Simulation summary

According to PET-OMAD-S (machine-learned potential), ordered In0.2Ga0.6Al0.2P [R3m] has a second-order elastic constant C44 of 34.32 GPa, a VRH Poisson's ratio of 0.276, a Vickers hardness (empirical model) of 6.012 GPa, a longitudinal wave velocity of the polycrystalline aggregate of 5.696 km s⁻¹, a transverse elastic wave velocity in the polycrystal of 3.171 km s⁻¹ and an elastic Debye temperature θD of 379.8 K.